Computed values

SCAN predicts that PtSeTe (#156) (uniaxially strained by +2% along [1-100]) has a computed band gap of 0.0 eV.